Task: estimate the rMS-RPBEl result for the MnFe2CoPt2 (110) surface in P4mm (3.7 Å film).
Answer: near-Fermi-level density of states (DOS, window half-width ≈ 0.2 eV) 0.804 states/eV per atom, spin polarization around the Fermi energy -53.01 % and largest atomic spin magnetic moment 3.806 μB

Task: estimate the HSE06 hybrid DFT result for the YHf2N3 (11-20) surface in P-3m1 (4.9 Å film).
Answer: near-Fermi-level density of states (DOS, window half-width ≈ 0.2 eV) 0.444 states/eV per atom

Task: estimate the HSE06 hybrid DFT result for BaSrPdAg in F-43m.
Answer: near-Fermi-level density of states (DOS, window half-width ≈ 0.2 eV) 0.502 states/eV per atom and Fermi velocity averaged over the Fermi surface 5.978 10⁵ m/s

Task: estimate the r2SCAN meta-GGA result for the Mg2IrSi2 (100) surface in P4/mbm (15.5 Å film).
Answer: near-Fermi-level density of states (DOS, window half-width ≈ 0.2 eV) 0.360 states/eV per atom

Q: What does WC give for MgLaAg2 in P63/mmc?
A: The near-Fermi-level density of states (DOS, window half-width ≈ 0.2 eV) is 0.857 states/eV per atom.

Q: What does r2SCAN meta-GGA give for the (11-20) surface of La3BiS2 in P-3m1 (4.3 Å film) (remark: doubtful)?
A: The near-Fermi-level density of states (DOS, window half-width ≈ 0.2 eV) is 0.737 states/eV per atom.

Q: What does PBEsol+SOC give for TaCo4Al3 in I4/mmm?
A: The near-Fermi-level density of states (DOS, window half-width ≈ 0.2 eV) is 0.402 states/eV per atom, the largest atomic spin magnetic moment is 0.569 μB and the maximum absolute local orbital moment is 0.028 μB.

Q: What does r2SCAN meta-GGA give for the Co3Ni (111) surface in Pm-3m (4.0 Å film)?
A: The near-Fermi-level density of states (DOS, window half-width ≈ 0.2 eV) is 0.824 states/eV per atom, the spin polarization around the Fermi energy is -65.94 % and the largest atomic spin magnetic moment is 2.068 μB.

Q: What does r2SCAN+SOC give for the (110) surface of YbIr in Pm-3m (13.9 Å film) (remark: doubtful)?
A: The near-Fermi-level density of states (DOS, window half-width ≈ 0.2 eV) is 5.691 states/eV per atom.

Q: What does AM05 give for a (100)-oriented slab of YFe4Ge2 (about 7 Å thick, with Pb for the outermost Ge)?
A: The near-Fermi-level density of states (DOS, window half-width ≈ 0.2 eV) is 0.986 states/eV per atom, the spin polarization around the Fermi energy is -15.31 % and the largest atomic spin magnetic moment is 1.986 μB.

Task: estimate the r2SCAN+D3(BJ)-ATM result for the Li2CaGe (110) surface in Fm-3m (9.3 Å film).
Answer: near-Fermi-level density of states (DOS, window half-width ≈ 0.2 eV) 0.039 states/eV per atom

Q: What does HSE06 hybrid DFT give for the ordered Mg1.5Zn1.5La (11-20) surface in R3m (12.5 Å film)?
A: The near-Fermi-level density of states (DOS, window half-width ≈ 0.2 eV) is 0.479 states/eV per atom.

Task: estimate the WC result for the TiW2AgAl5 (010) surface in Fmm2 (13.5 Å film).
Answer: near-Fermi-level density of states (DOS, window half-width ≈ 0.2 eV) 0.699 states/eV per atom

Q: What does r2SCAN meta-GGA give for the Sc4ZrPd5 (110) surface in P4/mmm (4.6 Å film)?
A: The near-Fermi-level density of states (DOS, window half-width ≈ 0.2 eV) is 0.840 states/eV per atom.

Task: estimate the DFT (PBEsol) result for the Pd2ZnIn2 (100) surface in P4/mbm (3.4 Å film).
Answer: near-Fermi-level density of states (DOS, window half-width ≈ 0.2 eV) 0.571 states/eV per atom

Q: What does HSE06 hybrid DFT give for the YPt2Ge (001) surface in Pnma (8.3 Å film) (remark: doubtful)?
A: The near-Fermi-level density of states (DOS, window half-width ≈ 0.2 eV) is 0.320 states/eV per atom.